| Formula | Symmetry | Theory | Remark | Result |
|---|---|---|---|---|
| ordered Cs0.5Rb0.5ICl6 | R-3m, no. 166 | GGA-PBEsol | - | mean clamped-ion dielectric constant 4.316; strong-absorption edge at α = 10 × 10⁴ cm⁻¹ 2.226 eV; reflectance (589 nm) 29.39 %; refractive index at 589 nm 3.365; absorption index k at 589 nm 0.089; refractive index at 193 nm 1.310 |
| K3NbO2S2 | Fmm2 | GGA-PBEsol | - | mean clamped-ion dielectric constant 3.082; zero-frequency electronic refractive index (directional average) 1.756 |
| Al2GeTe | I-42d, no. 122 | GGA-PBEsol | doubtful | mean clamped-ion dielectric constant 11.87; zero-frequency electronic refractive index (directional average) 3.446 |
| Cd4ZnS5 | Imm2 | SG4 | doubtful | mean clamped-ion dielectric constant 6.301; zero-frequency electronic refractive index (directional average) 2.510 |